With rigid-ion Morse (force field), we obtain for Ba₂SrCaO₄ [P4/mmm] (remark: doubtful: the cell and its end members may not have kept one structure) an energy of mixing from Sr3CaO4 and Ba3CaO4 in the Pm-3m structure of 24.95 meV/atom. With SevenNet-l3i5 (machine-learned potential), we obtain for ZrIrAs [Imm2] a shear modulus (Hill average) of 32.41 GPa, a Young's modulus (Hill average) of 91.08 GPa, a Poisson's ratio (Hill average) of 0.405, a longitudinal speed of sound in a polycrystal of 4.269 km/s, a transverse speed of sound in a polycrystal of 1.706 km/s and an elastic Debye temperature of 220.3 K. With r2SCAN+D3(BJ), we obtain for the (10-10) surface of SnAs [P63/mmc] (3.4 Å film) a surface energy of 0.7 J/m². With GGA-PBEsol, we obtain for the (101) surface of PdNiSn₄ [P4/mmm] (11.0-Å-thick slab) a work function of 4.3 eV. Calculations on Li₂NbVSe₄ [P6̄m2] with HSE yield a theoretical smallest direct gap of 0.638 eV. Calculations on Zr2NbCo4Ge4 [Imm2] with SevenNet-0 (machine-learned potential) yield a bulk modulus of 154 GPa. Calculations on substitutional gold on the zinc site in ZnHgSSe [Cm] (with 25% gold and -3% equibiaxial strain parallel to (101̄0) in the ordered crystal's frame) with GGA-PBEsol yield a lattice constant a of 7.358 Å, a lattice constant b of 3.939 Å, a lattice constant c of 6.485 Å, a mean distance from the doped site to its 4 nearest neighbours of 2.500 Å and a change in volume per atom of 1.218 %. Calculations on the (112̄0) surface of Ru₃CuAl₂ [P3̄m1] (4.2-Å-thick slab) with SevenNet-0 (machine-learned potential) yield a surface energy of 1.6 J/m². With HSE, we obtain for a film, in (100) orientation, of Cs₃Rb₂I₅ (parent-cubic {211} orientation, thickness of about 8 Å, with replacement of the outermost cesium by sodium) a theoretical band gap of 4.7 eV. With r²SCAN, we obtain for NbCu₂ [P6/mmm] an energy of formation of 0.0 eV per atom. With r²SCAN, we obtain for the (112̄0) surface of MgSnF₆ [R3̄] (8.0-Å-thick slab) an ionization potential of 9.9 eV. With DD-PBE0, we obtain for Mg₂PbF₆ [P3̄1m] a theoretical widest gap near the Fermi level of 8.873 eV and a theoretical gap between filled and empty levels of 8.873 eV.